{"compound": "Mn2FeCoN4", "space_group": "I-4", "system": "Ni substituting for Mn (site 1 of 2), 1 in 8", "method": "r2SCAN meta-GGA", "density of states within about 0.4 eV of the Fermi level [states/eV per atom]": 0.664}
{"compound": "ZnS", "space_group": "Cm", "system": "Ge substituting for S (site 4 of 5), 1 in 20", "method": "HSE06 hybrid DFT", "computed gap between filled and empty levels [eV]": 0.000}
{"compound": "wurtzite gallium arsenide", "system": "Rh_{Ga} center, on 1 of 24 sublattice sites", "method": "HSE06 hybrid DFT", "substitution energy [eV]": 1.67}
{"compound": "trigonal TaMo2Se2Te4", "space_group": "P3m1", "method": "optB88-vdW", "density of states within about 0.4 eV of the Fermi level [states/eV per atom]": 0.515}